First-principles data

We ran PBEsol on HSE06 geometries on V_{Zn}–N_{O} in IGZO in P2/m, no. 10 (Ga and Zn ordered in rows, charge -2, spin 1/2, on the O site with 2 Ga and 2 Zn at a mean 2.03 Å, about Cs symmetry, nucleus: Zn with 1 N at 1.95 Å and 4 O at 2.00 to 2.15 Å, 1.95 Å from the atom with the most spin) (remark: the isotropic part lacks core polarization) and found that its a_iso(⁶⁷Zn) is -28.7 MHz and its ⁶⁷Zn anisotropic hyperfine constant b (A∥ = a + 2b) is -1.88 MHz. We ran DFT-HSE06 on As_{Zn} in wurtzite zinc oxide in P63mc, no. 186 (charge +2, spin 1/2, about C3v symmetry, nucleus: Zn with 4 O at 1.96 to 1.99 Å, 5.63 Å from the atom with the most spin, mean of 3 alike) (remark: this charge is never the stable one; the isotropic part lacks core polarization) and found that its a_iso(⁶⁷Zn) is 0.74 MHz and its ⁶⁷Zn anisotropic hyperfine constant b (A∥ = a + 2b) is 0.06 MHz.